Within DFT (r2SCAN), cubic Cu-In-Sn compound CuInSn (F4̄3m, cubic) is found to have an atomic volume of 21 Å³ per atom.